With B2GP-PLYP-D3(BJ)//ωB97X-D3(BJ), we obtain for the gas-phase dissociative electron attachment e⁻ + V(OiPr)2 → V(OiPr)⁻ + OiPr (remark: not checked against measurements) a thermochemical threshold energy at 0 K of 4.31 eV.
Calculations on gaseous Ir(thd)⁻ (doublet, anion of: (2,2,6,6-tetramethyl-3,5-heptanedionato)iridium) with PBE0-D3(BJ)//ωB97X-D3(BJ) (remark: a ground state's spin is unsure) yield an electronic energy of the quartet relative to the doublet of 0.08 eV.
Calculations on a free-standing (100) film of 6 cation layers cut from antipolar orthorhombic (Pbca) HfO2 (indexed on a 10.0 × 5.2 × 5.0 Å cell, with 3 H2O taken up on each face per 26 Å² cell) with r2SCAN+rVV10 (remark: not checked against measurements) yield a mean bond length of O bound to 4 cations (at the surface) of 2.16 Å, a mean Bader charge of O bound to 4 cations (at the surface) of -1.34 e, a mean bond length of OH bound to 1 cation (at the surface) of 2.02 Å, a mean Bader charge of OH bound to 1 cation (at the surface) of -0.67 e, a mean bond length of OH bound to 2 cations (at the surface) of 2.13 Å and a mean Bader charge of OH bound to 2 cations (at the surface) of -0.68 e.
With B2GP-PLYP-D3(BJ)//ωB97X-D3(BJ), we obtain for the gas-phase dissociative electron attachment e⁻ + BCl2(OiPr) → BCl(OiPr) + Cl⁻ (remark: not checked against measurements) a thermochemical threshold energy at 0 K of 1.56 eV.
With binary-encounter-Bethe (BEB) theory on Hartree-Fock orbitals with an ωB97M-V threshold, we obtain for gaseous AsF2 (name: arsenic difluoride) (remark: not checked against measurements) a total electron-impact ionization cross section at 70 eV of 4.80 Å², a total electron-impact ionization cross section at 100 eV of 4.95 Å², a total electron-impact ionization cross section at 200 eV of 4.31 Å², a total electron-impact ionization cross section at 500 eV of 2.74 Å² and a total electron-impact ionization cross section at 1000 eV of 1.72 Å².
With HSE06 on r2SCAN geometries, we obtain for a Ga atom (bonded to 4 O at 1.82 to 1.98 Å) in amorphous gallium zinc oxide with an atomic Ga:Zn ratio of 2:1 (quenched sample no. 2, free of defects) (remark: such values missed their lab check; a learned potential made the glass) a quadrupole coupling C_Q of ⁷¹Ga of 27.6 MHz.
Calculations on the reaction Sn (adatom) + Si (top layer) → Sn (top layer) + Si (adatom) (an adatom's exchange into the top layer) on clean Si(001)-2x1 (lateral cell area of 2.36 nm²) with r2SCAN+rVV10 (remark: a bare dimer is flat rather than buckled in some state) yield a zero-point correction to the reaction energy of 0.00 eV.
Calculations on an m-Hf0.5Zr0.5O2 (-101) slab in vacuum (P21/c, 5 cation layers) (alternating Hf and Zr planes, bare surfaces) with r2SCAN+rVV10 (remark: not checked against measurements) yield a mean cation Bader charge in cation layer 1 (counted from the face with the higher vacuum level) of 2.59 e, a mean cation Bader charge in cation layer 2 (counted from the face with the higher vacuum level) of 2.66 e, a mean cation Bader charge in cation layer 3 (counted from the face with the higher vacuum level) of 2.66 e, a mean cation Bader charge in cation layer 4 (counted from the face with the higher vacuum level) of 2.66 e and a mean cation Bader charge in cation layer 5 (counted from the face with the higher vacuum level) of 2.59 e.